Task: estimate the rev-vdW-DF2 result for the reaction Ni(dmap)2* → Ni(dmap)* + dmap* on Al/Ni-terminated NiAl(110) precovered with 12.2 Al per nm² (1.64 nm² cell, dmap: 1-dimethylamino-2-propoxide) (remark: this method missed its lab check on clean surfaces' barriers; the clean surface was searched harder than the layer; the saddle is mainly another motion than the bond's breaking; DFT didn't follow the whole path; the clean surface's value is doubtful; further bonds break past the saddle; it binds differently on the clean surface).
Answer: transition-state destabilisation relative to the clean surface, both energies referenced to the gas (positive = less stable) -0.89 eV

Task: estimate the r2SCAN+rVV10//rev-vdW-DF2 result for the reaction H2* → 2 H* on Ir(111) precovered with 7.8 NH per nm² (1.03 nm² cell) (remark: the same calculation in rev-vdW-DF2 missed its lab check on clean surfaces' barriers; the layer has a lower arrangement that the search missed; the barrier may be too high, as the path starts above the reactants' lowest state; counts from the reactant's rearranged layer; the top may be too high, as its layer is in a higher form than the reactant's; the saddle is mainly another motion than the bond's breaking; the clean surface's value is doubtful).
Answer: transition-state destabilisation relative to the clean surface, both energies referenced to the gas (positive = less stable) 0.55 eV